r2SCAN-D4//ωB97X-D3(BJ) run on the gas-phase dissociative ionization e⁻ + SnMe2(OH)2 → SnMe2(OH) + OH⁺ + 2 e⁻ (remark: not checked against measurements) finished: thermochemical reaction threshold ΔE(0 K) = 16.88 eV
B2GP-PLYP-D3(BJ)//ωB97X-D3(BJ) run on gas-phase dissociative electron attachment e⁻ + Mo(NtBu)2 → Mo(NtBu)⁻ + NtBu (remark: not checked against measurements; a ground state's spin is unsure; spin-contaminated) finished: thermochemical reaction threshold ΔE(0 K) = 4.50 eV
ωB97M-V//ωB97X-D3(BJ) run on gas-phase ion-pair formation e⁻ + HfCp(NMe2) → Hf(NMe2)⁺ + Cp⁻ + e⁻ (remark: not checked against measurements; spin-contaminated) finished: thermochemical reaction threshold ΔE(0 K) = 8.30 eV
B2GP-PLYP-D3(BJ)//ωB97X-D3(BJ) run on gas-phase dissociative electron attachment e⁻ + PH2(tBu) → PH2⁻ + tBu (remark: not checked against measurements) finished: thermochemical reaction threshold ΔE(0 K) = 1.60 eV
ωB97M-V//ωB97X-D3(BJ) run on the gas-phase ion-pair formation e⁻ + NMe → N⁺ + CH3⁻ + e⁻ (remark: not checked against measurements) finished: thermochemical reaction threshold ΔE(0 K) = 17.71 eV
ωB97M-V//ωB97X-D3(BJ) run on gas-phase ion-pair formation e⁻ + TeH(NEtMe) → TeH⁻ + NEtMe⁺ (rearranged) + e⁻ (remark: not checked against measurements) finished: thermochemical reaction threshold ΔE(0 K) = 4.81 eV
r2SCAN-D4//ωB97X-D3(BJ) run on gas-phase dissociative ionization e⁻ + Mo(NtBu)2H → Mo(NtBu)2⁺ + H + 2 e⁻ (remark: not checked against measurements) finished: thermochemical reaction threshold ΔE(0 K) = 9.21 eV
B2GP-PLYP-D3(BJ)//ωB97X-D3(BJ) run on the gas-phase dissociative electron attachment e⁻ + RuOBr → RuBr + O⁻ (remark: not checked against measurements; a ground state's spin is unsure) finished: thermochemical reaction threshold ΔE(0 K) = 3.44 eV
PBE0-D3(BJ)//ωB97X-D3(BJ) run on reaction CH2ClBr(g) + e⁻ → CHClBr⁺(g) + H⁻(g) + e⁻ (remark: not checked against measurements) finished: thermochemical reaction threshold ΔE(0 K) = 11.55 eV
CCSD(T)//ωB97X-D3(BJ) run on gas-phase EI fragmentation SeO2Cl2 + e⁻ → [SeOCl2]⁺ + O + 2e⁻ (remark: not checked against measurements) finished: thermochemical reaction threshold ΔE(0 K) = 13.21 eV
r2SCAN-D4//ωB97X-D3(BJ) run on the gas-phase dissociative electron attachment e⁻ + MnMe(CO)2 → Mn(CO)2 + CH3⁻ (remark: not checked against measurements) finished: thermochemical reaction threshold ΔE(0 K) = 1.69 eV
PBE0-D3(BJ)//ωB97X-D3(BJ) run on the gas-phase dissociative electron attachment e⁻ + NbCl5(AsH3) → NbCl4(AsH3)⁻ + Cl (remark: not checked against measurements) finished: thermochemical reaction threshold ΔE(0 K) = 0.41 eV
ωB97M-V//ωB97X-D3(BJ) run on gas-phase ion-pair formation e⁻ + InCl2(OSiMe3) → InCl2⁻ + OSiMe3⁺ (rearranged) + e⁻ (remark: not checked against measurements) finished: thermochemical reaction threshold ΔE(0 K) = 6.34 eV
r2SCAN-D4//ωB97X-D3(BJ) run on gas-phase dissociative electron attachment e⁻ + LaMe3 → LaMe2⁻ + CH3 (remark: not checked against measurements) finished: thermochemical reaction threshold ΔE(0 K) = 1.91 eV
PBE0-D3(BJ)//ωB97X-D3(BJ) run on gas-phase reaction e + Ge(O)H → GeH + O⁺ + 2e (remark: not checked against measurements) finished: thermochemical reaction threshold ΔE(0 K) = 18.30 eV
PBE0-D3(BJ)//ωB97X-D3(BJ) run on electron-induced ion-pair dissociation of gaseous Ni(C2H4)(CO)3 into CO⁺ and Ni(C2H4)(CO)2⁻ (remark: not checked against measurements) finished: thermochemical reaction threshold ΔE(0 K) = 14.26 eV
CCSD(T)//ωB97X-D3(BJ) run on gas-phase ion-pair formation e⁻ + BCl(NMe2) → B(NMe2)⁺ + Cl⁻ + e⁻ (remark: not checked against measurements) finished: thermochemical reaction threshold ΔE(0 K) = 8.54 eV
CCSD(T)//ωB97X-D3(BJ) run on reaction NbF3(g) + e⁻ → NbF2⁻(g) + F(g) (remark: not checked against measurements; a ground state's spin is unsure) finished: thermochemical reaction threshold ΔE(0 K) = 4.55 eV
r2SCAN-D4//ωB97X-D3(BJ) run on gas-phase dissociative electron attachment e⁻ + TaF5(PMe3) → TaF4(PMe3) + F⁻ (remark: not checked against measurements) finished: thermochemical reaction threshold ΔE(0 K) = 3.04 eV
B2GP-PLYP-D3(BJ)//ωB97X-D3(BJ) run on gas-phase dissociative ionization e⁻ + Zn(NHtBu) → Zn + NHtBu⁺ (rearranged) + 2 e⁻ (remark: not checked against measurements) finished: thermochemical reaction threshold ΔE(0 K) = 5.74 eV
CCSD(T)//ωB97X-D3(BJ) run on gas-phase EI fragmentation ReO2F2 + e⁻ → [ReO2F]⁺ + F + 2e⁻ (remark: not checked against measurements; some of this molecule's thresholds have a large triples correction) finished: thermochemical reaction threshold ΔE(0 K) = 14.27 eV
ωB97M-V//ωB97X-D3(BJ) run on gas-phase dissociative electron attachment e⁻ + GaMe2(Me-amd) → GaMe(Me-amd) + CH3⁻, Me-amd: N,N'-dimethylacetamidinato (remark: not checked against measurements) finished: thermochemical reaction threshold ΔE(0 K) = 3.28 eV
ωB97M-V//ωB97X-D3(BJ) run on gas-phase dissociative ionization e⁻ + ZnEt(vinyl) → Zn(vinyl) + C2H5⁺ + 2 e⁻ (remark: not checked against measurements) finished: thermochemical reaction threshold ΔE(0 K) = 10.90 eV
B2GP-PLYP-D3(BJ)//ωB97X-D3(BJ) run on gas-phase dissociative ionization e⁻ + NiCpF → NiF + Cp⁺ + 2 e⁻ (remark: not checked against measurements) finished: thermochemical reaction threshold ΔE(0 K) = 11.39 eV
PBE0-D3(BJ)//ωB97X-D3(BJ) run on gas-phase dissociative electron attachment e⁻ + Mg(thd)2 → Mg(thd)⁻ + thd, thd: 2,2,6,6-tetramethyl-3,5-heptanedionato (remark: not checked against measurements) finished: thermochemical reaction threshold ΔE(0 K) = 4.78 eV
r2SCAN-D4//ωB97X-D3(BJ) run on gas-phase dissociative ionization e⁻ + ZnH(NHtBu) → Zn(NHtBu) + H⁺ + 2 e⁻ (remark: not checked against measurements) finished: thermochemical reaction threshold ΔE(0 K) = 17.01 eV
ωB97M-V//ωB97X-D3(BJ) run on gas-phase dissociative electron attachment e⁻ + tBuBr → CH3CBrCH3⁻ + CH3, parent molecule: tert-butyl bromide (remark: not checked against measurements) finished: thermochemical reaction threshold ΔE(0 K) = 3.01 eV
CCSD(T)//ωB97X-D3(BJ) run on the gas-phase dissociative electron attachment e⁻ + BMe2(NH3) → BMe(NH3) + CH3⁻ (remark: not checked against measurements) finished: thermochemical reaction threshold ΔE(0 K) = 3.54 eV
B2GP-PLYP-D3(BJ)//ωB97X-D3(BJ) run on e + TiCl3(OAc) → OAc + TiCl3+ + 2e (dissociative ionization, gas phase) (remark: not checked against measurements) finished: thermochemical reaction threshold ΔE(0 K) = 12.97 eV
B2GP-PLYP-D3(BJ)//ωB97X-D3(BJ) run on gas-phase dissociative ionization e⁻ + Ru(chd)(CO) → Ru(chd) + CO⁺ + 2 e⁻, chd: 1,3-cyclohexadiene (remark: not checked against measurements) finished: thermochemical reaction threshold ΔE(0 K) = 16.54 eV
r2SCAN-D4//ωB97X-D3(BJ) run on gas-phase dissociative electron attachment e⁻ + In(CH2tBu)Cl2 → In(CH2tBu)Cl + Cl⁻ (remark: not checked against measurements) finished: thermochemical reaction threshold ΔE(0 K) = 0.31 eV
CCSD(T)//ωB97X-D3(BJ) run on gas-phase reaction e + InHFCl → InHF + Cl⁺ + 2e (remark: not checked against measurements) finished: thermochemical reaction threshold ΔE(0 K) = 16.81 eV